DFT results

LAK on r2SCAN geometries gives an O atom (bonded to 1 In, 1 Ga and 1 Zn; 2.93 Å from the defect) at interstitial H (charge -1; as H on metal; nearest metals Ga at 1.8 Å, In at 2.0 Å, Zn at 2.5 Å, In at 3.1 Å and Ga at 3.2 Å) in amorphous indium gallium zinc oxide with an atomic ratio of In:Ga:Zn = 2:1:1 (remark: such values missed their lab check; a learned potential made the glass; usually not the lowest form at this charge; the sign means little, as η is near 1) a ¹⁷O quadrupole coupling constant (C_Q) of 4.00 MHz.

transition-state theory on optB88-vdW//r2SCAN+rVV10 predicts that the reaction [C6H5N]H* + SiH2(NEt2)2 → [C6H5N]SiH2(NEt2)* + HNEt2 (SiH2(NEt2)2 = bis(diethylamino)silane) at a full inhibitor layer of aniline (bound by aniline → C6H6N* + ½ H2; 2.6 per nm²) on bare Mo(110) (1.54 nm² cell, gas at 10 Pa) (remark: not checked against measurements; with estimated vibrations) has a lg(k_des/s⁻¹) for gaseous product desorption, T = 250 °C of 12.1.

RPBE//r2SCAN+rVV10 predicts that an inhibitor layer of benzenethiol (bound by PhSH → C6H5* + S* + ½ H2) on bare Ru(0001) surface (1.57 nm² supercell) (remark: r2SCAN+rVV10 missed its lab check on layers' densities and losses; the first product reacted further; this form may be reached only by further steps) has a saturation packing density, limited by available sites or by a loss of over 2.0 eV in energy gain relative to the first molecule of 2.5 molecules per nm².

rev-vdW-DF2 with spin-orbit coupling gives two-layer SnS2 with antiparallel alignment and atomic planes ordered AbC AcB from bottom to top (compressive normal stress of 8 GPa across the layers, letters run bottom to top, capital letters denote anions) (remark: not checked against measurements) an average electrostatic potential at the top-layer atoms relative to the bottom-layer atoms of 97.6 mV.

HSE06 on r2SCAN geometries predicts that an O atom (bonded to 1 In, 1 Ga and 2 Zn; 3.89 Å from the defect) at an O vacancy (charge +2; the missing O was bonded to 1 In, 1 Ga and 1 Zn; nearest metals Zn at 2.1 Å, Ga at 2.7 Å, In at 2.9 Å, Zn at 3.4 Å and Ga at 3.5 Å) in amorphous indium gallium zinc oxide with an atomic ratio of In:Ga:Zn = 1:2:1 (remark: such values missed their lab check; a learned potential made the glass; includes a lasting rearrangement of the glass) has a ¹⁷O quadrupole coupling constant (C_Q) of 3.18 MHz.

HSE06 gives interstitial silver in beta-Si3N4 (at the energy minimum of the migration path) (remark: not checked against measurements) a lowest diagonal component of the elastic dipole tensor in its principal axes, for charge state +1 and a Fermi level at the valence band edge (positive if it swells the crystal) of 1.6 eV, a second-largest principal value of the elastic dipole tensor P_ij at q = +1 with the Fermi level at the valence band edge (positive sign for expansion) of 8.7 eV and a maximum eigenvalue of the elastic dipole tensor P_ij for q = +1 and E_F = E_VBM (positive = expansive) of 8.7 eV.

rev-vdW-DF2 gives copper replacing one silicon atom in the topmost atomic plane of the cobalt/silicon-terminated (110) surface of CoSi2 a Cu z-coordinate relative to the top atoms of the clean slab (positive towards vacuum) of 0.09 angstrom, an off-centre displacement of the copper atom of 0.15 angstrom, a distance from the copper atom to its nearest cobalt neighbor of 2.37 angstrom, a distance from the copper atom to its nearest silicon neighbor of 2.58 angstrom, a Cu Bader charge of 0.05 e and a largest host-lattice atomic displacement u_max of 0.17 angstrom.

rev-vdW-DF2 on r2SCAN+rVV10 geometries gives one Kr atom in glassy SiO2 (in the ring of 9 Si and 9 O forming one cell's limiting constriction, whose centre lies 2.58 Å from the nearest atom of the undistorted network, shortest contact 2.84 Å for Kr···O) (remark: not checked against measurements; a learned potential made the glass) a percolation barrier for permeation through the glass, measured from the free gas of 0.44 eV and a diffusion activation energy E_D (maximum along the most favourable pathway through the glass, measured from the most stable site) of 0.74 eV.